When an O atom (bonded to 4 In; 3.04 Å from the defect) at an O vacancy with one H 2.8 Å away (charge -1; as H on metal; the missing O was bonded to 2 In and 1 Zn; the metals nearest to the vacant site are In at 1.8 Å, Zn at 1.9 Å, In at 2.5 Å, Zn at 2.7 Å and In at 3.6 Å) in amorphous oxide of In and Zn in the atomic ratio 5:1 is calculated with DFT-r2SCAN (remark: such values missed their lab check; a learned potential made the glass; it may ionize in a larger cell; metals trap two of the electrons, and in HSE06 such forms are almost never as stable as charge +1), the ¹⁷O QCC (C_Q) is 4.02 MHz and the asymmetry parameter η of the electric field gradient tensor is 0.58. We ran DFT-r2SCAN on interstitial O in amorphous Ga-Zn-O with an Ga/Zn atomic ratio of 1/2 (remark: a learned potential made the glass; not checked against measurements, and a related check on crystals missed) and found that its standard deviation among sites of the thermodynamic charge transition level (0/-2) is 0.19 eV and its width (standard deviation) of the distribution over sites of VBM-referenced (0/-2) transition levels is 0.20 eV. When the reaction Si-O + HBr → Si-Br + H-O of one molecule with one Si-O bond in FSG (SiOF) with 7 at.% F (modeled as Si36F8O68) (at one 1.59 Å bond picked as typical, with the attacked Si bonded to 1 F and 3 O, and the leaving O to 2 Si at an angle of 153° to the bond) is calculated with r²SCAN on r²SCAN+rVV10 geometries (remark: not checked against measurements; the glass is a bond-switching model), the energy of the unreacted molecule adjacent to the bond vs. the isolated molecule and guest-free glass is 0.08 eV. When a Sc_Si center in 3C-SiC in F-43m, cubic (global-minimum configuration found for each charge state) is calculated with DFT-HSE06 (remark: not checked against measurements), the triply degenerate eigenvalue of the elastic dipole tensor (q = -1, EF = Ev, > 0 for dilatation of the crystal) is 14.7 eV. When a Ru_Al center in Ga7AlAs8 in F-43m, cubic (ordered alloy, under the most favorable growth conditions for the defect, Δμ_Ru = -0.6 eV and Δμ_Al = -0.88 eV relative to the elemental phases) is calculated with r²SCAN with HSE06 band edges (remark: the defect may not keep this charge in a larger cell; not checked against measurements), the formation energy in the -2 charge state with the Fermi level at the valence band maximum is 5.25 eV and the formation energy in the -3 charge state with the Fermi level at the valence band maximum is 7.26 eV. We ran DFT-r2SCAN on an O atom (bonded to 3 In and 1 Zn; 2.89 Å from the defect) at an O vacancy holding one H (charge +1; as H on metal; the missing O was bonded to 2 In and 2 Zn; nearest metals Zn at 1.8 Å, In at 2.2 Å, In at 2.2 Å, Zn at 2.9 Å and Zn at 3.5 Å) in amorphous In-Ga-Zn oxide (In:Ga:Zn = 5:1:3) (remark: such values missed their lab check; a learned potential made the glass) and found that its ¹⁷O QCC (C_Q) is -2.12 MHz and its asymmetry parameter η of the electric field gradient tensor is 0.11. When the etch step (*N)2(*NH)SiH + HF(g) → (*N)2(*NH)SiF + H2(g) (HF replacing H) on β-Si3N4(0001) with 6.0 Si-H and 6.0 NH per nm² (computational cell spanning 1.50 nm² in the surface plane) is calculated with HSE06-D3(BJ)//r²SCAN+rVV10 with a CCSD(T) cluster correction (remark: not checked against measurements), the reactant adsorption energy (negative if bound) is -0.43 eV, the ΔE_rxn with reactants and products at infinite separation is -1.52 eV, the reaction energy ΔEr (free reactants to adsorbed products, desorption excluded) is -1.60 eV and the energy required to desorb the volatile reaction product is 0.08 eV. When an O atom (neighbours Ga at 1.87 Å (which has 4 O), Ga at 1.93 Å (4 O), Ga at 2.01 Å (4 O); 1.69 Å from the defect) at an O vacancy (charge +2; the missing O was bonded to 3 Ga; nearest metals Ga at 1.7 Å, Ga at 2.1 Å, Ga at 2.2 Å, Ga at 2.4 Å and Ga at 3.2 Å) in amorphous In-Ga oxide (In:Ga = 1:5) (1 eV broadening, energy scale calibrated to ZnO's measured peak) is calculated with r²SCAN with half a core hole (remark: not checked against measurements; a learned potential made the glass), the O K-edge absorption cross section at the 1st of 3 peaks is 1.57 Mb, the O K-edge XAS peak cross-section (peak 2 of 3) is 0.99 Mb and the O K-edge absorption cross section at the 3rd of 3 peaks is 0.68 Mb.